According to PET-OMAD-S (machine-learned potential), RhTa3 in Pm-3n has a ΔEf of -0.30 eV/atom.
According to hybrid DFT (HSE06), BaZnO2 (barium zinc oxide) in Cmcm has a lattice parameter a of 3.477 Å, a b-axis lattice constant of 11.98 Å, a c lattice constant of 5.977 Å, a density of 6.261 g/cm^3, an avg. NN distance rNN of 2.179 Å and a shortest bond length from Ba to its first coordination sphere of 2.745 Å.
At the DFT (r2SCAN) level, ZnRu3 in P-6m2 shows a density of 11.27 g/cm^3, an avg. NN distance rNN of 2.621 Å, a lattice parameter a of 2.711 Å, a c lattice constant of 8.534 Å and a mean bond length between the Ru site and its 12 nearest neighbours of 2.670 Å.
According to PET-OMAD-S (machine-learned potential), MgZn3STeSe2 in Pmm2 has a Voigt–Reuss–Hill shear modulus of 22.76 GPa, an E_Hill of 60.11 GPa, an ω_max(Γ) of the simulation cell of 303.8 cm^-1, a mixing energy relative to MgZn3SSe3 and MgZn3STe3 in the Pmm2 structure of 10.76 meV atom⁻¹, a Poisson's ratio (Voigt–Reuss–Hill average) of 0.321 and a longitudinal wave velocity of the polycrystalline aggregate of 4.275 km/s.
According to DFT (PBEsol), InAl2NP2 in Imm2 (at 8 GPa) has an atomic volume of 17.0 Å3/atom.
According to DFT (r2SCAN), WAlO4 in Cmmm has a ΔEf of -2.69 eV/atom.
At the rigid-ion Morse (force field) level, ordered Mg0.75Zn0.25O in C2/m ((100)-plane biaxial strain: +0.75%) shows an atomic volume of 9.5 Å3/atom.
At the DFT (PBEsol) level, Sr4BaN2Se2 in C2/m shows a K0 of 46 GPa.
At the PET-OMat-S (machine-learned potential) level, Ge2BiInTe5 in Cm shows a lowest zone-center optical phonon frequency (negative if imaginary) of -57.64 cm^-1.
According to PBEsol on HSE06 bands + spin-orbit coupling, GaAlN2 in R3m (+1% uniaxial strain along [11-20]) has an electron mobility μe at 300 K averaged over directions normal to the stress axis of 1413 cm²/Vs, a p-type carrier mobility at 300 K (orientational average) of 85.89 cm²/Vs, a μh along the stress axis at 300 K of 59.40 cm²/Vs and a mean hole mobility transverse to the applied stress at 300 K of 99.13 cm²/Vs. Measurements on Al0.5Ga0.5N (alloy, P63mc) find an electron mobility of 74 cm²/(V s) (film, 4.4e+18 carriers per cm³, n-type, Si-In co-doped). Measurements on Al0.5Ga0.5N (alloy, wurtzite, P63mc) find a hole mobility of 2.7 cm²/(V s) (film, 2.2e+17 carriers per cm³, p-type, Mg-doped, on AlN/sapphire template).
According to hybrid DFT (HSE06), AlPdLi2 in F-43m has a DOS near EF (about ±0.2 eV) of 0.318 states/eV per atom and an average Fermi velocity of 9.930 10⁵ m/s.
According to DFT (PBEsol), HfCd2O4 in Cmmm has a ΔEf of -2.03 eV/atom.
At the SevenNet-l3i5 (machine-learned potential) level, GaTi2In3Pd6 in Cmmm (remark: without LO-TO splitting) shows a highest optical phonon frequency at Γ of 213 cm^-1.
At the PET-OMat-S (machine-learned potential) level, WZrSi in Fmmm shows an atomic volume of 16.4 Å3/atom.
At the rVV10 level, Nb4Si3GeS4 in I-42m (same cell size and shape as Nb4Si3GeSe4) shows a DOS near EF (about ±0.4 eV) of 0.448 states/eV per atom.
At the HSE12s level, ZnCoMn2 in P4mm (pressure: 5 GPa) (remark: doubtful) shows an atomic volume of 15.2 Å3/atom.
According to DFT (r2SCAN), Sc3BiSbTe in C2/c has a density of 6.309 g/cm^3, an avg. NN distance rNN of 2.932 Å, a lattice parameter a of 7.260 Å, a b-axis lattice constant of 12.57 Å, a c lattice constant of 7.254 Å and an angle β between the conventional lattice vectors a and c of 109.4 °.
According to PET-MAD-S 1.6 (machine-learned potential), LuHBr in R-3m (remark: doubtful: it includes the strain energy of another functional's geometry) has a ΔEf of -1.32 eV/atom.
At the MS2 level, Zn3Zr in P63/mmc (remark: doubtful: it includes the strain energy of another functional's geometry) shows a ΔEf of -0.32 eV/atom.
According to DFT (r2SCAN), Cd6Te5Se in Cm ((010)-plane biaxial strain: +1.5%) has a lowest zone-center optical phonon frequency (negative if imaginary) of 27.31 cm^-1.
At the DFT (LDA) level, RhLiAg2H6 in P-3m1 shows an atomic volume of 11.3 Å3/atom.
At the SevenNet-l3i5 (machine-learned potential) level, ilmenite nickel titanium oxide in R-3 (uniaxial strain ∥ [0001]: -1%) (remark: not the ground state) shows a lowest zone-center optical phonon frequency (negative if imaginary) of 169.3 cm^-1.
According to HSE12s, ZnAg2 in I4/mmm ((100)-plane biaxial strain: +2.4%) has a DOS near EF (about ±0.2 eV) of 0.246 states/eV per atom, an average Fermi velocity of 13.52 10⁵ m/s and a direction-averaged in-plane stress σip (positive for tension) of 1.060 GPa.
According to DFT (LDA), MgSr2BaO in P4/mmm has a DOS near EF (about ±0.2 eV) of 0.614 states/eV per atom.